Relaxed structures from a DFT study of these cases:
- cleavage on the (111) plane of TiO2 (P42/mnm); rutile-type structure
- the (111) surface of TiO2 (P42/mnm); rutile-type structure

They can include metastable forms, forms that only their symmetry keeps from distorting, and reference structures, such as a clean host or a free molecule. Many lattices were held, and may come from another functional. Learned potentials proposed many of the starting structures, and made any amorphous part.

A slab (28 O and 14 Ti atoms), relaxed in r2SCAN with the first 11 atoms held:
42
Lattice="5.4635 0 0 1.5958 5.2252 0 0 0 28.3" pbc="T T F"
O 0.502 0.372 12.807
Ti 2.056 1.522 13.046
O 6.341 3.114 13.046
O 4.83 5.155 13.046
O 3.609 2.671 13.285
Ti 6.383 4.725 14.139
O 2.098 1.553 14.992
O 4.83 1.111 15.231
Ti 3.652 2.703 15.231
O 2.473 4.295 15.231
O 5.205 3.853 15.471
O 2.789 2.064 6.215
O 5.628 1.985 6.379
O 3.543 4.802 6.379
Ti 4.138 3.063 6.601
Ti 1.542 1.141 7.228
O 4.417 3.269 8.435
O 3.209 0.754 8.641
O 1.658 2.849 8.641
O 0.406 0.301 8.859
Ti 5.952 4.405 8.929
Ti 3.151 2.333 9.628
O 6.015 4.452 10.686
Ti 0.572 0.423 10.823
O 4.793 1.958 10.84
O 3.272 4.012 10.84
O 2.06 1.525 11.097
Ti 4.716 3.491 11.967
Ti 0.963 0.713 16.295
O 3.678 2.723 17.175
O 2.445 0.234 17.442
O 0.938 2.27 17.442
Ti 5.14 3.805 17.401
O 6.796 5.03 17.632
Ti 2.329 1.724 18.725
O 5.292 3.917 19.344
Ti 6.849 5.069 19.414
O 3.979 1.298 19.741
O 2.404 3.427 19.741
O 1.23 0.91 19.865
Ti 4.13 3.057 20.557
O 4.448 3.293 22.126

A slab (28 O and 14 Ti atoms), relaxed in r2SCAN with the first 8 atoms held:
42
Lattice="5.4635 0 0 1.5958 5.2252 0 0 0 29.7" pbc="T T F"
O 3.609 2.671 13.046
Ti 6.383 4.725 13.9
O 2.098 1.553 14.753
O 4.83 1.111 14.992
Ti 3.652 2.703 14.992
O 2.473 4.295 14.992
O 5.205 3.853 15.231
Ti 0.92 0.681 16.085
O 1.578 0.626 5.981
Ti 1.829 0.742 7.569
O 4.235 3.81 8.161
O 3.598 0.987 8.298
O 1.617 2.712 8.332
Ti 5.976 4.283 8.649
O 0.444 0.171 8.718
Ti 3.321 2.587 9.252
O 5.943 4.447 10.415
O 4.785 2.034 10.495
Ti 0.5 0.517 10.638
O 3.214 4.004 10.667
O 2.026 1.513 10.834
Ti 4.665 3.593 11.739
O 0.482 0.427 12.556
Ti 2.022 1.579 12.793
O 6.355 3.136 12.806
O 4.822 5.169 12.809
O 3.714 2.753 16.942
O 0.988 2.31 17.141
O 2.506 0.272 17.164
Ti 5.334 3.958 17.228
O 6.852 5.024 17.436
Ti 2.547 1.892 18.139
O 5.298 3.938 19.145
O 4.072 1.36 19.368
O 2.593 3.45 19.404
O 1.308 1.101 19.497
Ti 6.887 4.935 19.566
Ti 4.028 2.748 20.511
Ti 1.241 1.49 21.288
O 1.802 5.187 21.351
O 5.563 2.833 21.525
O 2.937 1.979 21.759

A slab (28 O and 14 Ti atoms), relaxed in r2SCAN with the first 11 atoms held:
42
Lattice="5.4635 0 0 1.5958 5.2252 0 0 0 28" pbc="T T F"
O 0.502 0.372 12.807
Ti 2.056 1.522 13.046
O 6.341 3.114 13.046
O 4.83 5.155 13.046
O 3.609 2.671 13.285
Ti 6.383 4.725 14.139
O 2.098 1.553 14.992
O 4.83 1.111 15.231
Ti 3.652 2.703 15.231
O 2.473 4.295 15.231
O 5.205 3.853 15.471
O 2.792 2.256 6.285
O 5.629 1.409 6.514
Ti 4.487 2.75 6.742
O 5.522 4.282 6.686
Ti 1.699 1.493 7.537
O 4.419 3.137 8.537
Ti 5.896 4.526 8.467
O 3.133 0.786 8.641
O 1.654 2.881 8.674
O 0.429 0.3 8.892
Ti 3.194 2.349 9.908
O 5.935 4.436 10.606
Ti 0.407 0.284 10.803
O 4.74 1.925 10.896
O 3.222 3.967 10.873
O 2.006 1.482 11.099
Ti 4.838 3.576 11.951
Ti 0.963 0.715 16.297
O 3.68 2.724 17.188
O 2.447 0.235 17.444
O 0.942 2.273 17.438
Ti 5.135 3.81 17.406
O 6.797 5.034 17.634
Ti 2.329 1.736 18.723
O 5.298 3.912 19.347
Ti 6.852 5.074 19.415
O 3.974 1.292 19.745
O 2.412 3.431 19.744
O 1.225 0.923 19.862
Ti 4.137 3.049 20.56
O 4.45 3.275 22.132

A slab (28 O and 14 Ti atoms), relaxed in r2SCAN with the first 11 atoms held:
42
Lattice="5.4635 0 0 1.5958 5.2252 0 0 0 28" pbc="T T F"
O 0.502 0.372 12.807
Ti 2.056 1.522 13.046
O 6.341 3.114 13.046
O 4.83 5.155 13.046
O 3.609 2.671 13.285
Ti 6.383 4.725 14.139
O 2.098 1.553 14.992
O 4.83 1.111 15.231
Ti 3.652 2.703 15.231
O 2.473 4.295 15.231
O 5.205 3.853 15.471
O 2.562 1.708 6.019
O 5.411 1.476 6.488
O 3.532 4.286 6.469
Ti 3.955 2.425 6.86
Ti 1.563 0.668 7.113
O 3.28 0.88 8.358
O 1.733 2.987 8.609
O 4.489 3.229 8.586
Ti 5.927 4.419 8.844
O 0.477 0.324 8.915
Ti 3.082 2.46 9.699
O 5.929 4.498 10.616
Ti 0.495 0.475 10.797
O 4.783 1.958 10.896
O 3.218 3.975 10.873
O 2.063 1.494 11.073
Ti 4.726 3.517 11.979
Ti 0.978 0.749 16.312
O 3.642 2.703 17.228
O 2.497 0.245 17.431
Ti 5.173 3.771 17.421
O 0.876 2.221 17.469
O 6.863 4.912 17.562
Ti 2.697 1.672 18.731
O 5.26 4.001 19.325
Ti 1.528 4.924 19.324
O 4.251 1.315 19.67
O 2.157 3.21 19.739
O 1.346 0.807 19.858
Ti 5.779 2.45 20.395
O 5.664 2.766 21.967

A slab (28 O and 14 Ti atoms), relaxed in r2SCAN with the first 11 atoms held:
42
Lattice="5.4635 0 0 1.5958 5.2252 0 0 0 28" pbc="T T F"
O 0.502 0.372 12.807
Ti 2.056 1.522 13.046
O 6.341 3.114 13.046
O 4.83 5.155 13.046
O 3.609 2.671 13.285
Ti 6.383 4.725 14.139
O 2.098 1.553 14.992
O 4.83 1.111 15.231
Ti 3.652 2.703 15.231
O 2.473 4.295 15.231
O 5.205 3.853 15.471
O 2.389 1.951 6.021
O 5.138 2.124 6.468
O 3 4.743 6.488
Ti 3.485 3.073 6.858
Ti 1.104 1.298 7.115
O 1.802 2.88 8.361
O 3.362 0.784 8.61
O 4.403 3.347 8.585
Ti 5.96 4.379 8.844
O 0.45 0.362 8.914
Ti 3.25 2.23 9.697
O 6.035 4.358 10.617
Ti 0.598 0.337 10.799
O 4.742 1.917 10.874
O 3.27 4.004 10.894
O 2.032 1.538 11.073
Ti 4.743 3.493 11.978
Ti 0.978 0.75 16.312
O 3.642 2.704 17.228
O 2.494 0.245 17.43
Ti 5.171 3.773 17.421
O 0.877 2.222 17.469
O 6.861 4.915 17.561
Ti 2.692 1.676 18.731
O 5.257 4.002 19.325
Ti 1.522 4.928 19.324
O 4.248 1.316 19.669
O 2.154 3.212 19.739
O 1.344 0.808 19.856
Ti 5.777 2.449 20.395
O 5.664 2.756 21.968

A slab (28 O and 14 Ti atoms), relaxed in r2SCAN with the first 11 atoms held:
42
Lattice="5.4635 0 0 1.5958 5.2252 0 0 0 28" pbc="T T F"
O 0.502 0.372 12.807
Ti 2.056 1.522 13.046
O 6.341 3.114 13.046
O 4.83 5.155 13.046
O 3.609 2.671 13.285
Ti 6.383 4.725 14.139
O 2.098 1.553 14.992
O 4.83 1.111 15.231
Ti 3.652 2.703 15.231
O 2.473 4.295 15.231
O 5.205 3.853 15.471
O 3.444 2.332 6.144
O 0.699 1.882 6.264
Ti 1.882 3.102 6.717
O 6.37 4.733 6.789
Ti 4.637 1.435 7.171
O 4.632 2.972 8.446
O 1.878 3.044 8.529
O 3.302 0.768 8.583
Ti 5.804 4.371 8.82
O 0.321 0.463 8.965
Ti 3.228 2.321 9.797
Ti 0.518 0.36 10.727
O 6.021 4.356 10.653
O 3.318 3.997 10.759
O 4.721 1.92 10.92
O 2.044 1.531 11.06
Ti 4.783 3.523 11.994
Ti 0.977 0.747 16.315
O 3.64 2.704 17.229
O 2.496 0.245 17.429
Ti 5.171 3.77 17.424
O 0.873 2.22 17.468
O 6.863 4.91 17.562
Ti 2.697 1.672 18.732
O 5.258 4 19.324
Ti 1.526 4.924 19.326
O 4.249 1.314 19.669
O 2.155 3.21 19.74
O 1.345 0.805 19.856
Ti 5.778 2.447 20.397
O 5.664 2.76 21.968

A slab (56 O and 28 Ti atoms), relaxed in r2SCAN with the first 22 atoms held:
84
Lattice="5.4635 0 0 -2.2718 10.4504 0 0 0 28" pbc="T T F"
O 0.502 0.372 12.807
O 2.098 5.597 12.807
Ti 2.056 1.522 13.046
O 0.877 3.114 13.046
O -0.633 5.155 13.046
Ti 3.652 6.747 13.046
O 2.473 8.339 13.046
O 0.962 10.38 13.046
O 3.609 2.671 13.285
O -0.259 7.897 13.285
Ti 0.92 4.725 14.139
Ti 2.516 9.95 14.139
O 2.098 1.553 14.992
O 3.694 6.778 14.992
O 4.83 1.111 15.231
Ti 3.652 2.703 15.231
O 2.473 4.295 15.231
O 0.962 6.336 15.231
Ti -0.216 7.928 15.231
O -1.395 9.52 15.231
O -0.259 3.853 15.471
O 1.337 9.078 15.471
O 3.439 2.335 6.147
O -0.429 7.56 6.147
O 0.695 1.879 6.27
O 2.291 7.104 6.27
Ti 1.874 3.104 6.709
Ti 3.47 8.33 6.709
O 0.896 4.733 6.795
O 2.492 9.959 6.795
Ti 4.629 1.436 7.169
Ti 0.762 6.662 7.169
O 4.63 2.971 8.449
O 0.763 8.197 8.449
O 1.878 3.046 8.525
O 3.474 8.272 8.525
O 3.301 0.769 8.589
O -0.567 5.994 8.589
Ti 0.34 4.37 8.818
Ti 1.936 9.595 8.818
O 0.322 0.463 8.967
O 1.918 5.688 8.967
Ti 3.224 2.324 9.793
Ti -0.644 7.549 9.793
Ti 0.517 0.362 10.726
O 0.559 4.355 10.653
Ti 2.113 5.587 10.726
O 2.155 9.58 10.653
O 3.318 3.999 10.761
O -0.549 9.224 10.761
O 4.719 1.921 10.921
O 0.851 7.146 10.921
O 2.043 1.534 11.063
O 3.639 6.759 11.063
Ti -0.68 3.524 11.987
Ti 0.916 8.749 11.987
Ti 0.976 0.748 16.309
Ti 2.572 5.973 16.309
O 3.64 2.704 17.232
O -0.227 7.929 17.232
O 2.497 0.244 17.431
Ti -0.291 3.769 17.42
O 4.092 5.469 17.431
Ti 1.305 8.995 17.42
O 0.874 2.219 17.469
O 2.469 7.444 17.469
O 1.399 4.909 17.56
O 2.995 10.134 17.56
Ti 2.698 1.671 18.726
Ti -1.17 6.896 18.726
O -0.204 4 19.326
Ti 1.527 4.922 19.322
O 1.392 9.225 19.326
Ti 3.123 10.147 19.322
O 4.251 1.314 19.667
O 2.155 3.208 19.74
O 0.383 6.539 19.667
O -1.712 8.434 19.74
O 1.345 0.805 19.856
O 2.941 6.03 19.856
Ti 0.316 2.445 20.392
Ti 1.912 7.67 20.392
O 0.201 2.746 21.969
O 1.797 7.971 21.969

A slab (56 O and 28 Ti atoms), relaxed in r2SCAN with the first 22 atoms held:
84
Lattice="1.5958 5.2252 0 -9.3311 5.2252 0 0 0 28.3" pbc="T T F"
O -8.829 5.597 12.807
O -3.365 5.597 12.807
O -4.586 3.113 13.046
O 0.877 3.113 13.046
O -6.097 5.154 13.046
O -0.634 5.154 13.046
Ti -7.276 6.747 13.046
Ti -1.812 6.747 13.046
O -1.855 2.671 13.285
O -5.722 7.896 13.285
Ti -4.544 4.725 14.139
Ti 0.92 4.725 14.139
O -7.233 6.778 14.993
O -1.77 6.778 14.993
O -0.634 1.11 15.232
Ti -1.812 2.702 15.232
O -2.991 4.295 15.232
O -4.501 6.336 15.232
Ti -5.68 7.928 15.232
O -6.858 9.52 15.232
O -5.722 3.852 15.471
O -0.259 3.852 15.471
O -1.535 6.821 6.162
O -1.6 4.031 6.384
O 0.092 1.584 6.503
O -4.103 5.038 6.748
Ti -1.583 2.296 6.909
Ti -2.326 5.529 7.146
Ti -7.963 6.605 7.827
Ti -4.788 4.549 8.332
O -6.18 6.176 8.341
O -4.753 8.653 8.311
O -0.584 5.963 8.366
O -7.618 8.241 8.53
O -3.614 3.023 8.605
O -0.938 3.064 8.606
Ti 0.336 4.381 8.912
O -8.915 5.572 8.936
O -3.241 5.619 8.945
Ti -5.786 7.809 9.434
Ti -2.444 2.391 9.811
O -4.975 4.513 10.583
O 0.458 4.45 10.65
Ti -3.492 5.533 10.836
O -4.532 7.232 10.757
O -6.068 9.218 10.776
O -0.699 1.924 10.925
O -2.244 3.956 10.867
Ti -8.771 5.678 10.926
O -7.313 6.718 11.115
O -1.823 6.701 11.103
Ti -6.152 3.578 11.911
Ti -0.722 3.478 12
Ti -8.365 5.971 16.278
Ti -2.935 5.871 16.367
O -1.774 2.731 17.163
O -5.669 7.974 17.175
Ti -0.316 3.771 17.352
Ti -5.595 3.916 17.441
O -6.843 5.493 17.411
O -8.389 7.525 17.353
O -1.424 5.456 17.502
O -2.96 7.442 17.521
O 1.381 4.999 17.628
O -4.113 4.936 17.695
Ti -6.643 7.058 18.467
Ti -1.706 6.866 18.844
O -5.847 3.83 19.333
O -0.173 3.877 19.342
Ti 1.504 5.068 19.366
O -1.47 1.208 19.747
O -8.149 6.385 19.672
O -5.474 6.426 19.673
O -2.908 3.273 19.937
Ti -4.3 4.9 19.946
O -6.908 8.711 19.912
O -2.738 6.021 19.967
Ti -1.124 2.844 20.451
Ti -6.761 3.92 21.132
Ti -7.504 7.153 21.369
O -4.985 4.411 21.529
O 0.151 2.639 21.775
O -7.488 5.418 21.894
O -5.957 7.853 22.116

A slab (56 O and 28 Ti atoms), relaxed in r2SCAN with the first 22 atoms held:
84
Lattice="5.4635 0 0 -2.2718 10.4504 0 0 0 28.3" pbc="T T F"
O 0.503 0.372 12.807
O 2.098 5.597 12.807
Ti 2.056 1.521 13.046
O 0.877 3.113 13.046
O -0.633 5.154 13.046
Ti 3.652 6.747 13.046
O 2.473 8.339 13.046
O 0.962 10.38 13.046
O 3.609 2.671 13.285
O -0.259 7.896 13.285
Ti 0.92 4.725 14.139
Ti 2.516 9.95 14.139
O 2.098 1.553 14.993
O 3.694 6.778 14.993
O 4.83 1.11 15.232
Ti 3.652 2.703 15.232
O 2.473 4.295 15.232
O 0.962 6.336 15.232
Ti -0.216 7.928 15.232
O -1.395 9.52 15.232
O -0.259 3.852 15.471
O 1.337 9.077 15.471
O 3.616 6.758 6.205
O 0.984 7.634 6.298
O -0.91 9.823 6.455
O 1.279 4.875 6.779
Ti -0.657 7.928 6.95
Ti 2.112 6.484 7.165
Ti 1.837 0.354 7.838
O 3.587 0.83 8.336
O 4.553 3.508 8.35
Ti 0.836 4.201 8.39
O -0.257 6.579 8.403
O 3.076 8.107 8.391
O 1.812 2.626 8.461
O 0.226 9.056 8.53
O 2.163 5.576 8.95
Ti 2.038 9.547 8.901
O 0.454 0.256 8.981
Ti 3.507 2.574 9.397
Ti -0.707 7.528 9.863
O 0.54 4.4 10.559
O 2.079 9.643 10.669
O 4.79 1.961 10.767
O 3.278 3.954 10.792
Ti 1.991 5.479 10.823
O 0.879 7.186 10.825
Ti 0.563 0.447 10.928
O -0.658 9.206 10.938
O 2.038 1.467 11.117
O 3.624 6.703 11.073
Ti -0.689 3.546 11.911
Ti 0.864 8.765 11.998
Ti 0.975 0.683 16.278
Ti 2.524 5.904 16.369
O 3.68 2.746 17.205
O -0.197 7.983 17.161
O 2.499 0.243 17.339
Ti 1.277 9.005 17.35
O 0.961 2.263 17.453
Ti -0.157 3.975 17.455
O 4.027 5.495 17.485
O 2.514 7.489 17.51
O 2.953 10.258 17.608
O 1.302 5.049 17.718
Ti 2.541 1.923 18.411
Ti 3.802 6.879 18.88
O -0.319 3.873 19.328
O 1.39 9.195 19.297
Ti 2.998 10.354 19.376
O 1.619 0.396 19.748
O 0.032 6.823 19.814
O 4.239 1.343 19.897
O 2.105 2.872 19.876
Ti 1.009 5.249 19.887
O 2.755 5.945 19.926
O -1.742 8.622 19.943
Ti 0.007 9.1 20.441
Ti -0.266 2.966 21.114
Ti 2.505 1.526 21.328
O 0.568 4.576 21.497
O 0.482 10.08 21.824
O 0.865 1.82 21.983
O 3.694 2.695 22.076
